Li3TaSe4 (P-43m)
functional: PBEsol
hole mass (harmonic mean over directions): 1.573 m_e
shear modulus (Hill average): 5.47 GPa
Young's modulus (Hill average): 13.88 GPa
elastic constant C11: 27.27 GPa
elastic constant C12: 1.43 GPa

monoclinic Gd4O4SSe (C2/m, monoclinic)
functional: r2SCAN
hole mass (harmonic mean over directions): 0.761 m_e
shear modulus (Hill average): 63.89 GPa
Young's modulus (Hill average): 162.2 GPa
highest zone-centre vibration of the computed cell: 501.6 cm⁻¹
largest spin moment on one atom: 6.924 μB
energy of mixing from Gd2O2S and Gd2O2Se in the P-3m1 structure: 5.082 meV/atom

monoclinic ordered Ti0.5Zr0.5S1.5Se0.5 (Cm, monoclinic)
functional: r2SCAN+D3(BJ)-ATM
hole mass (harmonic mean over directions): 0.272 m_e

orthorhombic AgCs2Sb (Cmcm, orthorhombic)
functional: LDA
hole mass (harmonic mean over directions): 1.208 m_e
highest zone-centre vibration of the computed cell: 202.4 cm⁻¹

tetragonal As2Mg (I4_122, tetragonal)
functional: AM05
hole mass (harmonic mean over directions): 0.285 m_e

orthorhombic BeHgSe3Zn (Imm2, orthorhombic)
functional: GLLB-SC
hole mass (harmonic mean over directions): 0.255 m_e

Sr2TiO4 (Pbam)
functional: LDA
hole mass (harmonic mean over directions): 1.134 m_e

tetragonal FGaMoO4 (P4/nmm, tetragonal)
functional: r2SCAN
hole mass (harmonic mean over directions): 2.314 m_e

rhombohedral ordered Cs1.5Li1.5P (R-3m, rhombohedral)
functional: LDA
remark: doubtful
hole mass (harmonic mean over directions): 2.828 m_e

orthorhombic ordered Cs0.2Rb0.8I0.8Cl0.2 (Immm, orthorhombic)
functional: r2SCAN+D3(BJ)-ATM
hole mass (harmonic mean over directions): 1.354 m_e
energy of mixing from CsRb4I5 and CsRb4Cl5 in the Immm structure: 12.61 meV/atom

NaLiSrBr4 (Cm)
functional: PBEsol+D3
hole mass (harmonic mean over directions): 1.340 m_e

orthorhombic BaO3Sr2 (Immm, orthorhombic)
functional: PBEsol
remark: doubtful
hole mass (harmonic mean over directions): 2.155 m_e

rhombohedral ordered Cd0.5Zn0.5S0.25Se0.75 (R3m, rhombohedral)
functional: LDA+U
hole mass (harmonic mean over directions): 0.225 m_e

orthorhombic Au2Se3Si (Cmc2_1, orthorhombic)
functional: BLYP
hole mass (harmonic mean over directions): 0.809 m_e

orthorhombic F6HgSr2 (Immm, orthorhombic)
functional: TASK
remark: doubtful
hole mass (harmonic mean over directions): 3.626 m_e

trigonal F6LiRbZr (P312, trigonal)
functional: LDA
hole mass (harmonic mean over directions): 3.423 m_e

tetragonal ordered Sr0.5Ca0.5TiN2 (P4mm, tetragonal)
functional: PBEsol
hole mass (harmonic mean over directions): 0.345 m_e
shear modulus (Hill average): 36.86 GPa
Young's modulus (Hill average): 101.5 GPa
elastic constant C11: 182.1 GPa
elastic constant C12: 175.9 GPa

monoclinic ordered GeS1.5Se0.5 (Cm, monoclinic)
functional: HSE06+D3(BJ)
hole mass (harmonic mean over directions): 1.438 m_e

trigonal Cd2MgTe6Zn3 (P3m1, trigonal)
functional: LDA
hole mass (harmonic mean over directions): 0.244 m_e

In3Al2P5 (I-4m2)
functional: rev-vdW-DF2
hole mass (harmonic mean over directions): 0.226 m_e

monoclinic NaO4TaTl2 (Cm, monoclinic)
functional: r2SCAN
hole mass (harmonic mean over directions): 1.295 m_e

trigonal InK2S4Sc (P-3m1, trigonal)
functional: r2SCAN-L
hole mass (harmonic mean over directions): 0.648 m_e

trigonal BiBr6CdIn (P312, trigonal)
functional: EV93
hole mass (harmonic mean over directions): 0.755 m_e

rhombohedral As2S2Se (R-3m, rhombohedral)
functional: r2SCAN+D3(BJ)
hole mass (harmonic mean over directions): 0.446 m_e

rhombohedral AlAs7Ga5In (R3m, rhombohedral)
functional: r2SCAN
hole mass (harmonic mean over directions): 0.188 m_e

trigonal K3O6RbSSe (P3m1, trigonal)
functional: PBEsol
remark: doubtful
hole mass (harmonic mean over directions): 6.088 m_e

MgZn2WN4 (I-42m)
functional: LDA
remark: doubtful
hole mass (harmonic mean over directions): 0.875 m_e

SrAg2S2 (I4/mmm)
functional: r2SCAN
remark: doubtful
hole mass (harmonic mean over directions): 0.665 m_e

monoclinic BiInSe (P2_1/m, monoclinic)
functional: rVV10
hole mass (harmonic mean over directions): 0.379 m_e
shear modulus (Hill average): 7.40 GPa
Young's modulus (Hill average): 19.64 GPa
Poisson's ratio (Hill average): 0.328

trigonal MgPb2S3 (P-3m1, trigonal)
functional: r2SCAN
hole mass (harmonic mean over directions): 0.254 m_e

half-Heusler AsIrTi (F-43m, cubic)
functional: LDA
hole mass (harmonic mean over directions): 0.432 m_e
shear modulus (Hill average): 67.66 GPa
Young's modulus (Hill average): 182.1 GPa
elastic constant C11: 262.4 GPa
elastic constant C12: 163.9 GPa

InAu2AsSe4 (P1)
functional: r2SCAN
hole mass (harmonic mean over directions): 1.057 m_e
shear modulus (Hill average): 7.26 GPa
Young's modulus (Hill average): 19.02 GPa
Poisson's ratio (Hill average): 0.310
longitudinal speed of sound in a polycrystal: 2.014 km/s